Simulation summary

compound, space group, system, method, remark, result
glassy Nb2O5, -, "one triplet O2 molecule, at one cell's bottleneck, centred 1.9 Å from the nearest atom of the undisturbed glass, closest contact O to O 2.32 Å", r²SCAN+rVV10, "not checked against measurements; a learned potential made the glass; the search can miss sites where the gas takes an electron or reacts; what the saddle joins is unconfirmed; the top is approximate, as no saddle converged", "permeation barrier (highest point on the lowest-barrier path through the glass, relative to the free gas) 2.02 eV; bottleneck energy of the easiest diffusion path through the glass, relative to the most stable site 2.15 eV; ZPE correction to the activation energy of permeation 0.06 eV"
gas-phase reaction WCl2(NMe2)4 → WCl2(NMe2)3 + NMe2, -, -, a collision-limit estimate on r²SCAN-D4//PBE0-D3(BJ), not checked against measurements, log10 of the upper limit to the high-pressure-limit rate constant (s⁻¹) at 200 °C -0.5
uncovered GaN(10-10), -, "band of the antisymmetric Ga-N stretch of N bonded to three Ga and Hf (mixed with the motion of the slab's own bonds; Ga-N stretch of N bonded to three Ga and Hf; the 2nd highest in wavenumber of 3 such; 2 modes per cell) at the reacting site after the step HfCl4 → HfCl3* + Cl*, 1.0 nm² cell", rev-vdW-DF2, not checked against measurements; the product may have lower forms, "integrated IR absorption intensity per cell, polarised along the surface normal 4.1 km/mol"
pristine Cu(111) surface, -, "reaction Me* + H* → CH4 (ligand's removal by adsorbed hydrogen; following CH4 → Me* + H*), 0.88 nm² cell", RPBE//r²SCAN+rVV10, not checked against measurements, "reaction barrier 0.67 eV; Eb,rev referenced to the adsorbed products 1.84 eV"
"Sc/Mo co-substituted Pca2₁ ZrO2 (Sc on 12.5% of cation sites, Mo on 6.25% of cation sites)", -, "stress-free, one quasi-random Zr26Sc4Mo2O64 cell, single domain, axis 1 the long one and 3 along the polarization as counted from fluorite", r²SCAN+rVV10, -, "electronic (clamped-ion) part of the piezoelectric coefficient e33 0.64 C/m²; e33 − e33^(0), with e33^(0) the clamped-ion term -2.64 C/m²; frozen-ion elastic constant C33 426 GPa"
hydroxylated (-111) surface of monoclinic HfO2 with 2.3 terminal and 2.3 bridging OH groups per nm², -, "O atom (in C6H14O3V; bonded to V) of the adsorbed product of the step O-H* + VO(OiPr)3 → O-VO(OiPr)2* + iPrOH, coverage 0.76 per nm²", HSE06 ΔSCF on r²SCAN+rVV10 geometries, "its lab check passed, but had no case like this; the product may have lower forms", "EB(O 1s) (adsorbate-free surface E_vac = 0, calibrated to one experimental line) 535.74 eV; O 1s CLS relative to the substrate component 0.55 eV"
rock salt GaN with Li on 12.5% of the cation sites and Ta on 12.5% of the cation sites, -, "stress-free, one quasi-random Ga36Li6Ta6N48 cell", r²SCAN+rVV10, -, mean Bader charge on Ga atoms 1.74 e; mean Bader charge on Ta atoms 2.64 e; mean Bader charge on Li atoms 0.89 e; mean Bader charge on N atoms -1.75 e
amorphous indium gallium zinc oxide with an atomic ratio of In:Ga:Zn = 10:1:1, -, "O atom (bonded to 3 In and 1 Zn; 2.87 Å from the defect) at an O vacancy (charge +2; the missing O was bonded to 2 In and 1 Ga; nearest metals Ga at 2.1 Å, In at 2.4 Å, In at 2.4 Å, Zn at 2.9 Å and In at 3.5 Å)", r2SCAN, "not checked against measurements; a learned potential made the glass; without the cell's charged background, about 0.2 eV higher per unit of positive charge; with the core hole its sign may differ", "ΔEB(O 1s, initial state) with respect to the pristine-film O average 0.42 eV; initial-state chemical shift of the O 1s XPS binding energy from the same atom's defect-free value 0.17 eV"
"step in which adsorbed cyclo[CH(SiI3)CHCHCHCH] gives up I to the Si-terminated ZrSi2(021) surface (axes c < a < b), leaving cyclo[CH(SiI2)CHCHCHCH]*", -, -, rev-vdW-DF2, not checked against measurements, reaction energy at infinite separation of the adsorbed species -1.10 eV
diamond cubic silicon, -, "Ge_{Si}-Au_{Si} associate, charge 0, spin 3/2, about C3v symmetry, nucleus: Si with 4 Si at 2.34 to 2.36 Å, 3.87 Å from the atom with the most spin, mean of 6 alike", r²SCAN on HSE06 geometries, the ground state is unsure, ∫(ρ↑ − ρ↓) dV over the atom's Voronoi cell 0.038 electrons
gas-phase dissociative ionization e⁻ + LaH(OiPr)2 → LaH(OiPr)⁺ + OiPr + 2 e⁻, -, -, r²SCAN-D4//ωB97X-D3(BJ), not checked against measurements, thermochemical threshold at 0 K 9.70 eV
quartz (silicon dioxide), P3221, "Li_{i}-S_{O} associate, net spin 0 μB at charge +1 and 1 μB at charge 0", r2SCAN, a lower electronic state was found; one charge is never the lowest (negative U); the pair isn't bound at some charges; one vibration describes it poorly; such values missed their lab check, "SHR in charge state +1, from the geometry of charge state 0 88; accepting-mode phonon energy ħΩ for charge state +1, along the +1/0 configuration coordinate 49 meV; accepting-mode phonon energy ħΩ for charge state 0, along the +1/0 configuration coordinate 36 meV; 0 K emission peak width (FWHM) for capture of a VBM hole by the 0 charge state 0.55 eV"
β-silicon nitride, P63/m, "B_{Si} defect, neutral, 1 unpaired electron, averaged over directions", PBEsol (partly with r²SCAN force constants) + T-matrix and Boltzmann transport, the same calculation in r2SCAN missed its lab check; leaves out scattering by the defect's spin or reorientation; this method makes the pure crystal's conductivity far too high; sensitive to a small gap between the defect's levels, "kL (300 K, defect conc. 1e17 cm⁻³) 163 W/(m K); lattice thermal conductivity at 300 K for a defect concentration of 1 × 10¹⁸ cm⁻³ 162 W/(m K); phononic thermal conductivity at 300 K with 1 × 10¹⁹ defects per cubic centimetre 156 W/(m K); lattice heat conductivity for 1 × 10²⁰ defects per cubic centimetre at 300 K 120 W/(m K); κ_lat(300 K) at a defect concentration of 1×10²¹ cm⁻³ 55.7 W/(m K)"
rock-salt PbSe, Fm-3m, interstitial Pd, DD-RSH-CAM, -, Pd–Se nearest-neighbour bond length for charge 0 2.68 Å
amorphous oxide of In and Ga in the atomic ratio 1:5, -, "Ga atom (bonded to 4 O; 3.98 Å from the defect) at an O vacancy holding one H (charge +1; as H on metal; the missing O was bonded to 1 In and 2 Ga; nearest metals Ga at 1.6 Å, In at 2.3 Å, Ga at 2.7 Å, Ga at 2.9 Å and Ga at 3.2 Å)", r2SCAN, "not checked against measurements; a learned potential made the glass; includes a lasting rearrangement of the glass; without the cell's charged background, about 0.2 eV higher per unit of positive charge; with the core hole its sign may differ", "ΔEB(Ga 1s, initial state) with respect to the pristine-film Ga average -0.15 eV; initial-state chemical shift of the Ga 1s XPS binding energy from the same atom's defect-free value 0.54 eV"
a bilayer of HfSSe (Se-Hf-S from the bottom) on HfSe2 sliding from AbC AcB to AbC BaC stacking, -, "sites lettered from the bottom, anions in capitals, strained to a common lattice", optB86b-vdW, not checked against measurements; sensitive to the choice of valence shells, "interlayer binding energy density in AbC AcB stacking 21.34 meV Å⁻²; interlayer sliding energy barrier Eb from AbC AcB stacking order 14.26 meV per unit cell; sliding barrier per unit area out of AbC AcB stacking 1.204 meV Å⁻²; interlayer sliding energy barrier Eb from AbC BaC stacking order 12.09 meV per unit cell; theoretical interlayer shear strength, sliding out of AbC AcB stacking 277 MPa"
Rh(CH2CHCHCH)Cp adsorbed on Rh(100), -, -, RPBE//rev-vdW-DF2, "the same calculation in rev-vdW-DF2 missed its lab check; an adsorbate's ring lies on the surface, and has nearly left its metal", "E_form (ref. Rh(s), CH4(g), H2(g)) 10.73 eV"
amorphous indium gallium zinc oxide with an atomic ratio of In:Ga:Zn = 2:1:2, -, "O atom (bonded to 1 In, 1 Ga and 1 Zn; 3.21 Å from the defect) at an O vacancy (charge 0; the missing O was bonded to 1 In, 1 Ga and 1 Zn; nearest metals Ga at 1.6 Å, In at 1.6 Å, Zn at 2.0 Å, In at 3.3 Å and Zn at 3.4 Å)", LAK on r²SCAN geometries, such values missed their lab check; a learned potential made the glass, oxygen-17 quadrupolar coupling C_Q 4.06 MHz
amorphous indium gallium zinc oxide with an atomic ratio of In:Ga:Zn = 5:1:6, -, "O atom (bonded to 4 In; 2.99 Å from the defect) at an O vacancy holding one H (charge -1; as H on metal; the missing O was bonded to 2 In and 2 Zn; nearest metals Zn at 2.0 Å, In at 2.0 Å, Zn at 2.2 Å, In at 2.4 Å and Zn at 3.1 Å)", r2SCAN, "not checked against measurements; a learned potential made the glass; it may ionize in a larger cell; metals trap two of the electrons, and in HSE06 such forms are almost never as stable as charge +1; without the cell's charged background, about 0.2 eV higher per unit of positive charge; with the core hole its sign may differ", "ΔEB(O 1s, initial state) with respect to the pristine-film O average 0.13 eV; initial-state chemical shift of the O 1s XPS binding energy from the same atom's defect-free value -0.03 eV"
O-site N near the a-Al2O3/a-InGaZn4O7 interface, -, "0.3 Å into the amorphous Al2O3 from interface 1, at a site bonded to 1 Al + 1 Ga + 2 Zn", HISS, one site in one model; includes a wider rearrangement of the stack; not converged with the cell's size; the same calculation in HSE06 missed its lab check, (+4/+2) charge transition level above the a-InGaZn4O7 VBM 1.56 eV; (+2/+1) charge transition level above the a-InGaZn4O7 VBM 1.86 eV
"Pca21-phase ZrO2 with strontium on 3.12% of its cation sites, 1.56% of its O sites vacant to compensate and a further 3.12% vacant without compensation", -, "stress-free, one quasi-random Zr31SrO61 cell, single domain, axis 1 the long one and 3 along the polarization as counted from fluorite", r²SCAN+rVV10, not checked against measurements, elastic stiffness coefficient c11 (Voigt notation) 344 GPa; elastic stiffness coefficient c22 (Voigt notation) 351 GPa; elastic stiffness coefficient c33 (Voigt notation) 342 GPa; elastic stiffness coefficient c23 (Voigt notation) 118 GPa; elastic stiffness coefficient c13 (Voigt notation) 110 GPa; elastic stiffness coefficient c12 (Voigt notation) 138 GPa
amorphous Ga-Zn oxide (Ga:Zn = 1:5), -, "O atom (of a hydroxyl; neighbours Ga at 1.90 Å (which has 4 O), Zn at 2.19 Å (4 O), Zn at 2.41 Å (4 O); H at 0.991 Å; 0.99 Å from the defect) at interstitial H (charge +1; as a hydroxyl; nearest metals Zn at 2.4 Å, Ga at 2.5 Å, Zn at 2.6 Å, Zn at 2.6 Å and Zn at 2.8 Å)", HSE06 on r²SCAN geometries, such values missed their lab check; a learned potential made the glass; includes a lasting rearrangement of the glass, oxygen-17 quadrupolar coupling C_Q -4.93 MHz; electric field gradient asymmetry parameter 0.43
wurtzite beryllia, -, "V_{O} defect, net spin 1 μB at charge +1 and 0 μB at charge 0", HISS, such values missed their lab check, luminescence band width at 0 K for capture of an electron by the defect with charge +1 0.94 eV; 0 K emission peak width (FWHM) for capture of a VBM hole by the 0 charge state 1.01 eV
amorphous Ga-Zn oxide (Ga:Zn = 1:1), -, "O atom (bonded to 4 Zn at 1.90 to 2.18 Å), defect-free, quenched sample 8", HSE06 on r²SCAN geometries, such values missed their lab check; a learned potential made the glass, oxygen-17 quadrupolar coupling C_Q 3.15 MHz
"fluorinated monoclinic ZrO2(001), with 7.5 bridging F per nm²", -, "etch step HBr(g) → Br (on 1 Zr) + H (on 1 O) (HBr splitting its H-Br bond, starting over Zr and O), 1.07 nm² cell", r²SCAN+rVV10, not checked against measurements; no saddle was found, reaction barrier relative to the initial structure of the pathway 0.00 eV
"breaking of the Si-O bond in a cluster model of SiO2, SiF3-OSiH3, on reaction with OH⁻ in the aqueous phase", -, "4 further explicit waters, etchant at 1 mol/L, associative path", ωB97M-V/SMD//B3LYP-D4, this method missed its lab check, "electronic energy of the fourth transition state (hydrogen transfer) relative to the isolated reactants -99.8 kJ/mol; electronic energy of the adduct formed as the fourth intermediate, taking the reactants at infinite separation as zero -118.1 kJ/mol; electronic energy of the fifth saddle point (breaking of the silicon–oxygen bond) measured from the separated-reactant limit -113.3 kJ/mol; E_elec(PC) rel. to isolated reactants -144.5 kJ/mol"
amorphous indium gallium zinc oxide with an atomic ratio of In:Ga:Zn = 2:3:1, -, "In atom (bonded to 5 O; 3.20 Å from the defect) at interstitial H (charge -1; as a hydroxyl; nearest metals Ga at 2.5 Å, In at 2.6 Å, In at 2.7 Å, In at 3.0 Å and In at 3.2 Å)", HSE06 on r²SCAN geometries, "such values missed their lab check, which had only other elements; a learned potential made the glass; it may ionize in a larger cell; metals trap two of the electrons, and in HSE06 such forms are almost never as stable as charge +1; the sign means little, as η is near 1", ¹¹⁵In NMR quadrupolar coupling parameter C_Q -128 MHz
amorphous oxide of In and Ga in the atomic ratio 1:2, -, "Ga atom (bonded to 4 O at 1.85 to 1.90 Å), defect-free, quenched sample 5", HSE06 on r²SCAN geometries, such values missed their lab check; a learned potential made the glass, ⁷¹Ga quadrupolar coupling constant C_Q 16.8 MHz
amorphous indium gallium zinc oxide with an atomic ratio of In:Ga:Zn = 1:3:6, -, "Zn atom (bonded to 4 O at 1.96 to 2.04 Å), defect-free, quenched sample 6", r2SCAN, such values missed their lab check; a learned potential made the glass, QCC C_Q for Zn-67 20.0 MHz; electric field gradient asymmetry parameter 0.53
amorphous oxide of Ga and Zn in the atomic ratio 5:1, -, "O atom (neighbours Ga at 1.84 Å (which has 4 O), Ga at 1.95 Å (4 O), Ga at 2.09 Å (4 O); 1.99 Å from the defect) at an O vacancy (charge +2; the missing O was bonded to 3 Ga; nearest metals Ga at 1.7 Å, Ga at 2.4 Å, Ga at 2.7 Å, Ga at 2.9 Å and Ga at 3.2 Å)", r2SCAN, "not checked against measurements; a learned potential made the glass; without the cell's charged background, about 0.2 eV higher per unit of positive charge; with the core hole its sign may differ", "ΔEB(O 1s, initial state) with respect to the pristine-film O average 0.73 eV; initial-state chemical shift of the O 1s XPS binding energy from the same atom's defect-free value 1.25 eV"
reaction OH* → H* + O* on Al/Cu-terminated θ-CuAl2(101), -, -, harmonic transition-state theory on optB88-vdW//rev-vdW-DF2, the same calculation in rev-vdW-DF2 missed its lab check on barriers, "log10 of the forward rate constant in s⁻¹ at 200 °C 6.1; log10 of the forward rate constant in s⁻¹ at 300 °C 7.3; log10 of the forward rate constant in s⁻¹ at 400 °C 8.1; log₁₀(k_−1/s⁻¹), reverse step, per site with θ = 1 for each reacting adsorbate, T = 300 °C -0.4"
rutile titania, P42/mnm, "Mg_{Ti}-Ga_{Ti} associate, charge -3, atom: Mg with 6 O at 2.02 to 2.05 Å, part of the defect", r2SCAN, -, ground-state Bader charge of Mg 1.69 e